DFT-PBEsol gives Cd1 Co1 O3 (No. 123) (initial structure: P4/mbm) a crystallographic density D$_x$ of 7.119 g/cm^3, a mean nearest-neighbour distance of 1.984 Å, an a-axis length of 3.598 Å and a minimum pair distance r$_{min}$ around Co sites of 1.799 Å.
HSE06@PBE gives ordered Sn$_{0.5}$Ge$_{1.5}$SiN$_4$ (No. 6) ((001) biaxial strain, ε = +0.5%) a computed energy band gap of 3.86 eV.